With HSE06, we obtain for Ge4SeTe3 (Pm) (at 4 GPa) a V/N of 24.3 A^3/atom. Calculations on Ca2HfFeO6 (#225) with PBEsol+SOC yield a net magnetic moment μ of 0.20 μB/atom. With rev-vdW-DF2, we obtain for Zr2WReS8 (#25) (+4.5% shear, axes [100] and [001]) a DOS within ~0.4 eV of EF of 0.428 states/eV per atom, an elastic strain energy of 5.187 meV atom⁻¹ and a shear stress of 1.904 GPa. Calculations on MgSe (#160) with N12 yield a hole effective mass (harmonic mean over directions) of 0.564 m₀. With r²SCAN, we obtain for HfRuGa2 (Cmcm) (on the lattice of HfCoGa2) a DOS within ~0.2 eV of EF of 0.675 states/eV per atom. Calculations on CoAl6Ge2 (#174) (-4.5% axial strain in the [11-20] direction) with MACE-MPA-0 (machine-learned potential) yield a V/N of 16.5 A^3/atom. With PBEsol, we obtain for In2Ga2P3Sb (Cm) (+1.5% biaxial strain in the (010) plane) a V/N of 25.3 A^3/atom. Calculations on Ga4Al3P2As5 (#44) (at p = 3 GPa) with PBEsol yield a V/N of 21.2 A^3/atom. With r²SCAN+rVV10, we obtain for Pb5GeO8 (#2) (fixed SnPb5O8 cell) a median optical transition energy of 5.598 eV. With PBEsol, we obtain for MnCo5Zn6 (#65) a net magnetic moment μ of 0.48 μB/atom. With r²SCAN-L, we obtain for BaAg2SbSi (#107) (fixed BaAg2GeSi cell) a theoretical electronic band gap of 0.00 eV. Calculations on Ti2Se (#194) with r²SCAN yield a stiffness matrix element C33 of 263.1 GPa, a stiffness matrix element C44 of 92.71 GPa, a Poisson's ratio (Hill) of 0.263, a longitudinal wave speed cL in a polycrystal of 6.127 km s⁻¹, a speed of sound (shear waves, polycrystal) of 3.476 km s⁻¹ and a Debye temperature from elastic constants of 442.9 K. With MGGAC, we obtain for WNiCoCu (#216) an average Fermi velocity of 3.371 10⁵ m/s and a spin polarisation in the vicinity of the Fermi level of 44.79 %. Calculations on HfCoPdIn (F-43m) with BEEF-vdW (remark: doubtful) yield a spin polarisation in the vicinity of the Fermi level of -14.06 % and a largest on-site spin moment of 0.716 μB. Calculations on Hf2Co2Ag (#127) with r²SCAN yield a volumetric mass density of 12.25 g cm⁻³, a mean nearest-neighbor separation of 2.624 angstrom, an a-axis lattice constant of 7.145 angstrom, a c-axis length of 3.094 angstrom and a ⟨dNN⟩ (Ag site, 14-fold coordination) of 3.006 angstrom. With PBEsol, we obtain for Ti4RuFe3 (I4/mmm) (-1.5% biaxial strain in the (001) plane) a DOS within ~0.4 eV of EF of 0.470 states/eV per atom, an elastic strain energy of 9.194 meV atom⁻¹ and an average in-plane normal stress (+ tensile, − compressive) of -7.213 GPa. Calculations on Ti3Te4 (#176) with HSE06 (remark: without LO-TO splitting) yield a highest Γ-point phonon frequency of 285 1/cm. With r²SCAN, we obtain for Hg2Cd4S3Se3 (#156) (at p = 2 GPa) a V/N of 26.5 A^3/atom. With MACE-MPA-0 (machine-learned potential), we obtain for Hf3NbRu3Co (#38) a formation energy of -0.55 eV atom⁻¹. Calculations on Ta2CrGe3C6 (P3m1) with LDA (remark: doubtful: it includes the strain energy of another functional's geometry) yield a formation energy of 0.45 eV atom⁻¹. With PBEsol, we obtain for CoPd2PtTe6 (#148) (at p = 0.5 GPa) a V/N of 22.2 A^3/atom. With PBEsol, we obtain for W5VN6 (P3m1) a lowest optical phonon frequency at Γ (imaginary shown as negative) of 16.62 1/cm. With MACE-MPA-0 (machine-learned potential), we obtain for GdCuSi (#194) a V/N of 19.2 A^3/atom. With GFN1-xTB (tight binding), we obtain for Ge4SiC5 (#8) (+0.5% axial strain in the [010] direction) a DOS within ~0.2 eV of EF of 0.111 states/eV per atom. With PBEsol, we obtain for MgGa2SnN4 (#25) a lowest optical phonon frequency at Γ (imaginary shown as negative) of 127.1 1/cm. Calculations on Ti2CoSi2 (#127) with HSE06 yield a bulk modulus B0 of 188 GPa. Calculations on BeHgGe2P4 (#40) with PET-MAD-S 1.6 (machine-learned potential) yield a V/N of 19.9 A^3/atom. With r²SCAN, we obtain for K5AgO2Te (#123) a Debye temperature from elastic constants of 215.7 K. With PET-OMat-S (machine-learned potential), we obtain for La4Y2Si3Se3 (#12) a bulk modulus B0 of 59 GPa. With PBEsol, we obtain for Cd2SeS (#26) a CBM effective mass of 0.08 m₀. With MACE-MPA-0 (machine-learned potential), we obtain for Ca2Sc3Se6 (#12) (remark: without LO-TO splitting) a highest Γ-point phonon frequency of 237 1/cm. With M05-2X, we obtain for Ba3CaHf2S8 (#164) a theoretical electronic band gap of 5.50 eV.